DFT results

With DFT-PBE, we obtain for the scandium rhodium boride ScRhB4 (space group Cmmm, orthorhombic) a volume per atom of 9.5 A^3/atom. With r²SCAN linear response, mean field, we obtain for CaCrP (space group P4/nmm) a molecular-field Néel point from a linear-response calculation of 1694 K. Calculations on the Hf-Pd-Zn compound Hf2Pd2Zn (space group P4/mbm, tetragonal) with DFT-PBE yield a volume per atom of 18.5 A^3/atom. With DFT-PBE, we obtain for the chromium niobium nitride CrNbN2 (space group P-6m2, hexagonal) a formation energy from the elements of -0.67 eV per atom. Calculations on the sodium niobium palladium arsenide Na2NbPdAs2 (space group Pccm, orthorhombic) with DFT-r2SCAN yield a formation energy from the elements of -0.59 eV per atom. Calculations on the Sr-Rh-Sn compound SrRhSn (space group P4/nmm, tetragonal) with DFT-r2SCAN yield a bulk modulus of 52 GPa. With r²SCAN+U, we obtain for the vanadium technetium oxide VTcO4 (space group Pc, monoclinic) a formation energy from the elements of -2.09 eV per atom. With DFT-r2SCAN, we obtain for the lithium copper arsenide Li3Cu2As2 (space group R-3m, rhombohedral) a magnetic moment of 0.00 Bohr magnetons per atom.